Calculated properties

According to r²SCAN, ordered Fe₃Ge₀.₅Si₀.₅ in P4/mmm has a maximum local magnetic moment of 2.74 Bohr magnetons, a μ0M of 1.78 T, an absolute DOS spin polarization at EF of 49 % and a ferromagnetic stabilization energy relative to the lowest competing magnetic order of 98 meV per magnetic atom. According to r²SCAN, the (100) surface of PrMg8Zn4 in I4/mmm (remark: on the PrMg4 side of (100), next to Mg and Pr) has a r²SCAN co-adsorption energy of adjacent H₂ fragments of -1.14 eV. At the GGA-PBEsol level, VIn17Al18P36 in Pm shows a V/N of 22.6 Å^3/atom. According to r²SCAN, a dilute Ga dopant in B31 nickel monosilicide has a dilute heat of solution of Ga of -0.15 eV, a solution energy of Ga at the solubility limit of 0.13 eV and a Ga-induced volume change per dopant atom of 1.9 Å³. At the r²SCAN level, the (011) surface of Ce₃Bi₂S in Immm shows a surface energy σ of 0.77 J/m². According to the study of adsorption in HSE06+D4 (starting from r2SCAN's structures), the (101̄10) surface of ordered Sr₀.₈Ca₀.₂O in R3̄m has a ΔE_ads of F (HSE06-D4) of 0.812 eV. According to RPA, on RPBE's structures, the (110) surface of Rh₂SnSb in Pmc2₁ has an E_ads^RPA(CO) of -0.99 eV. At the r²SCAN level, the neutral Cu vacancy in enargite (Cu₃AsS₄) (Cu-rich chemical potentials) shows a defect formation enthalpy ΔHf of 0.47 eV. According to r2SCAN+rVV10, CoGe₃S₈F₄₈ in C2/m has a theoretical density of 2.87 g cm⁻³, an energy relative to the most stable decomposition products of 54 meV/atom and a cohesive energy of 3.43 eV atom⁻¹. According to r2SCAN+rVV10, the (010) surface of CuCdAlTe3 in Cm has a χ (semilocal DFT) of 3.81 eV and a semilocal ionisation potential IP = E_vac − EV of 4.79 eV. At the HSE level, La₂MgGeO₆ in R3̄ shows a static dielectric constant κ of 26.6. At the GGA-PBEsol level, Nb₅Te₄ in I4/m shows a theoretical density of 8.45 g cm⁻³, an energy relative to the most stable decomposition products of -6 meV/atom and a total density of states (TDOS) at EF of 0.59 per eV per atom. At the r²SCAN level, the (11-20) surface of Mn3Co3Ga2 in R3m shows a F adsorption energy (r2SCAN) of -1.22 eV. According to GGA-PBEsol, the (100) surface of Co₅Al₆ in Immm (NSP calculation) has a work function Φ of 4.82 eV. According to G₀W₀@r2SCAN, with the vacuum from r2SCAN, the (100) surface of BiScO₄ in P2/c (atoms: as cut) has a G₀W₀ ionisation potential (IP) of 6.39 eV and a depth of the G0W0 quasiparticle conduction band edge below the vacuum level of 3.69 eV. According to r²SCAN, the (010) surface of FeCo₅ in Cmmm has a work function Φ of 4.43 eV.